Crystal, Method, Remark, Smallest bond length between Ti of the adsorbate and Si of the surface [Å], Shortest Ti_ads–Ti_surf distance [Å], Smallest bond length between C of the adsorbate and Ti of the surface [Å], Maximum Ti–C bond distance in the adsorbate [Å], max. C-C bond length (adsorbate) [Å]
Ti(cyclo[CCHCHCHCH])Cp adsorbed on Si/Ti-terminated C54-TiSi2(131) (axes a < b < c), rev-vdW-DF2, "an adsorbate's ring lies on the surface, and has nearly left its metal", 2.62, 2.99, 2.26, 2.40, 1.44